DFT results

Calculations on the (110) face of tetragonal AlMoTaTi in P4mm, #99 (9.2 Å thin film) with r²SCAN yield an electron work function of 4.86 eV.
With LDA, we obtain for monoclinic AgBaSbSe$_{3}$ in P2$_{1}$/m, #11 an electron effective mass of 0.23 mₑ.
Calculations on the (10-10) face of trigonal CuRh$_{3}$Ti$_{2}$ in P-3m1, #164 (11.1 Å thin film) with r²SCAN yield an average nearest-neighbor distance ⟨d$_{NN}$⟩ of 2.524 Å, a slab thickness between the outermost nuclei of 9.781 Å and a min. internuclear distance of 2.447 Å.
Calculations on a free-standing 2D crystal of monoclinic ordered HfSe$_{0.5}$Te$_{1.5}$ in Pm, #6 (2-layer slab) with r²SCAN+D3(BJ) yield an electron work function of 4.88 eV.
With SCAN, we obtain for orthorhombic Li$_{4}$TeSeO$_{8}$ in P222$_{1}$, #17 a mean atomic volume of 10.2 Å^3/atom.
With WC, we obtain for the Sb$_\text{Te}$ defect (site 3 of 3) in monoclinic AlAg$_{2}$Te$_{3}$ in Cc, #9 (1 in every 18 substituted) (remark: doubtful: it includes the strain energy of another functional's geometry) a substitution energy of 0.20 eV.
Calculations on the (010) face of orthorhombic Pt$_{2}$B in Pnnm, #58 (8.4 Å thin film) with vdW-DF3-opt1 yield an electron work function of 5.29 eV.
Calculations on monoclinic BiAg$_{5}$Te$_{6}$ in C2/m, #12 with HSE yield a density of states N(E) averaged over approximately E$_{F}$ ± 0.4 eV of 0.459 states/eV per atom.
With LDA, we obtain for the neutral V$_\text{Au}$ defect (10-fold site) in tetragonal Au$_{5}$MgAs in P4/mmm, #123 (28 atoms/cell) a density of states N(E) averaged over approximately E$_{F}$ ± 0.4 eV of 0.376 states/eV per atom.
With GGA-PBEsol, we obtain for In3Ga2As5 in C2 an arithmetic mean of the Voigt and Reuss shear moduli of 31.36 GPa, a Young's modulus (Voigt–Reuss–Hill average) of 80.13 GPa, a Poisson's ratio (Hill) of 0.278, a Vickers hardness H$_{V}$ from an empirical formula of 4.736 GPa, a polycrystalline P-wave velocity of 4.297 km s⁻¹ and a S-wave velocity of the polycrystalline material of 2.384 km s⁻¹.
Calculations on the neutral Ca$_\text{Ga}$ defect (8-fold site) in tetragonal Ga$_{3}$IrCa in I4mm, #107 (25 atoms/cell) with optB88-vdW yield a density of states N(E) averaged over approximately E$_{F}$ ± 0.4 eV of 0.465 states/eV per atom.
Calculations on the neutral V$_\text{Co}$ defect in tetragonal CuCo$_{2}$Ti in P4/mmm, #123 (32 atoms/cell) with GGA-PBEsol yield a density of states N(E) averaged over approximately E$_{F}$ ± 0.4 eV of 0.793 states/eV per atom, a spin polarization near the Fermi level of -44.19 %, a net spin magnetisation per cell of 4.607 μB and a highest spin magnetic moment among all atomic sites of 0.605 μB.